| Crystal | Space group | Method | DOS within ~0.2 eV of EF [states/eV per atom] | Arithmetic mean of the Voigt and Reuss shear moduli [GPa] | Hill-averaged Young's modulus [GPa] | Poisson's ratio νH in the Hill approximation | Longitudinal wave speed cL in a polycrystal [km s⁻¹] | vt (polycrystal) [km s⁻¹] |
|---|---|---|---|---|---|---|---|---|
| IrCu2Al4 | Cmmm | DFT (LDA) | 0.240 | 92.84 | 232.3 | 0.251 | 6.197 | 3.573 |